First-principles data

crystal; symmetry; theory; remark; result
tantalum niobium sulfide (Ta₂NbS₆); C2/m; r2SCAN+rVV10; -; "ε2^inter(3 eV) 2.8; ε2^inter(5 eV) 7.6"
MnGa; C2/m; r2SCAN; metallic, and in good metals electrons carry most of the heat; "K/μ 1.78; P-wave velocity VP 4.74 km/s; sound velocity vT (shear mode) 2.68 km/s; average sound speed v_avg 2.98 km/s; θD 366 K; minimum lattice thermal conductivity 0.95 W/m-K"
Y-Pt-In compound YPtIn₄; Cmcm; r2SCAN; -; "ε2^inter(0.5 eV) 65; ε2^inter(0.75 eV) 47; ε2^inter(1 eV) 36; ε2^inter(1.25 eV) 34; ε2^inter(1.5 eV) 36; ε2^inter(2 eV) 28"
NiUCl6; C2/m; r2SCAN+U+rVV10; -; "effective electron mass at 15° to the ab-plane normal 7.8 mₑ; electron effective mass along the b axis 12 mₑ; electron effective mass along a direction 15° from [100] 18 mₑ"
Pd-Au-Bi compound Pd₅AuBi₂; Pmma; r2SCAN; -; theoretical Eg^SOC 0.00 eV
sodium chromium americium oxide (NaCr₂AmO₈); I4̄m2; r2SCAN; -; "shear modulus of elasticity 29.4 GPa; modulus of elasticity 78.0 GPa; transverse contraction ratio 0.33; theoretical density 5.01 g cm⁻³; inverse volume compressibility 73.2 GPa; universal anisotropy index A^U 4.2"
Ir-Cu-In compound IrCuIn₄; I4/mcm; r2SCAN; -; "ħω_p (intraband, unscreened) 5.00 eV; unscreened plasma energy (minimum over polarisation directions) 4.38 eV; lowest plasmon energy ħω_pl 12.44 eV; Q_LSP (−ε′/ε″) at 633 nm 0.52; solar absorptance αs (opaque) 35 %; VLT (10 nm film) 35 %"
beta-SnB₄O₇; -; r2SCAN; -; bulk modulus K 146 GPa
C₁₄H₁₅FO₃S; P1̄; r2SCAN+rVV10; -; ΔHf -0.29 eV per atom
CaSc₃(BO₃)₄; R32; r2SCAN; -; net magnetization 0.05 μB/atom
KTlHgS2; P2/c; r2SCAN+rVV10 shifted to the HSE06 gap; -; "theoretical absorption onset energy minus bandgap 0.44 eV; direct absorption edge (α = 10 μm⁻¹) 3.02 eV; α_dir(589 nm) 0.11 per μm; limiting efficiency of a 0.5-micrometre-thick solar cell based on the direct absorption spectrum 12.2 %"
vanadium chromium silicide (VCr₂Si); P4₂/mmc; r2SCAN; -; D(EF) 0.61 per eV per atom